LiVF₆ in C2/m, (010) surface plane, film thickness 10.8 Å by DFT-r2SCAN → surface energy 0.21 J/m2
AgGaP₂S₆ in C2 by PET-OMat-S+D3(BJ) (machine-learned potential) → formation energy -0.41 eV/atom
FrTl₂Cl₃ in I4/mmm by DFT-HSE06 → formation energy -1.36 eV/atom
Pt2GaSi in P21/m, (001) surface, 6.2 Å film by WC → work function 3.85 eV
Mg₃CdS₃Se in Pmmm by DFT-HSE06 → volume 18.9 Å³/atom
BaRuIrAs₂, (100) thin film, ~8 Å thick, outermost Ru replaced by Cu by DFT-r2SCAN → density of states within about 0.2 eV of the Fermi level 0.351 states/eV per atom
Mn₄Rh₃AuSb₄ in P4̄3m by BEEF-vdW → magnetic moment 1.26 μB/atom
YCuSi in P4/nmm, neutral V_Cu, vs. pure elements, 24 atoms/cell by r²SCAN+SOC → formation energy 0.96 eV